Crystal	Space group	Theory	Bulk modulus B0 [GPa]
NbFeAs	F-43m	PET-OMat-S+D3(BJ) (machine-learned potential)	205